Computed values

Compound  System  Method  Remark  Result
polar orthorhombic (Pca21) HfO2  (011) film at +2% biaxial strain, uniform polarization reversal through the tetragonal structure  HSE06 on r2SCAN+rVV10 geometries  not checked against measurements; the tetragonal structure is distorted  switching barrier 73.9 meV per formula unit
Gd-doped wurtzite GaN with Gd on 16.7% of cation sites  (0001) thin film, +2% epitaxial strain, one Ga40Gd8N48 SQS supercell, lowest unconstrained path found for ferroelectric switching of 48 f.u.  DFT-PBEsol  not checked against measurements  switching barrier 76.4 meV per formula unit
In-doped wurtzite Al0.75Sc0.25N with In on 4.17% of cation sites  stress-free, single Al34Sc12In2N48 special quasirandom structure, lowest-barrier path found without constraints for polarization reversal in 48 formula units  DFT (r2SCAN)  not checked against measurements  switching barrier 73.5 meV per formula unit
La-doped wurtzite Al0.67Sc0.33N with La on 8.33% of cation sites  (0001)-oriented film at +3% epitaxial strain, biaxial, one Al28Sc16La4N48 special quasirandom structure, uniform switching through the hexagonal layered (h-BN-type) phase  r2SCAN+rVV10  not checked against measurements  switching barrier 148.2 meV per formula unit; energy of the reversed state relative to the start, with the dopants left in place 11.4 meV per formula unit; spontaneous polarization (half the charge switched along c) 84.8 μC/cm²
polar orthorhombic (Pca21) ZrO2 with Sc on 12.5% of the cation sites and Ta on 12.5% of the cation sites  stress-free, single Zr24Sc4Ta4O64 special quasirandom structure, lowest-barrier path found without constraints for polarization reversal in 32 formula units  DFT-PBEsol  not checked against measurements; the saddle is unconfirmed  switching barrier 38.2 meV per formula unit
polar Pca2₁ orthorhombic Hf0.25Zr0.75O2  mechanically free, single SQS configuration Zr24Hf8O64, uniform polarization flip, spacer layers turn polar and polar layers turn into spacers  DFT-PBEsol  not checked against measurements; another path to the same state is lower  switching barrier 102.1 meV per formula unit
magnesium- and tantalum-codoped wurtzite AlN, with 16.7% and 8.33% of cation sites occupied, respectively  stress-free, single Al36Mg8Ta4N48 special quasirandom structure, lowest-barrier path found without constraints for polarization reversal in 48 formula units  DFT (r2SCAN)  not checked against measurements  switching barrier 78.1 meV per formula unit
wurtzite AlN with In on 8.33% of the cation sites  (0001) film at +1% biaxial strain, one quasi-random Al44In4N48 cell, uniform polarization reversal through the layered hexagonal structure  HSE06 on r2SCAN+rVV10 geometries  not checked against measurements  switching barrier 394.1 meV per formula unit